DFT results

## Tm₂Mn₄NiB₄ in C2/m, No. 12
PBE results
length of lattice vector a: 10.01 Å
lattice parameter b: 5.001 Å
cell length c: 6.785 Å
conventional-cell β: 127.0 °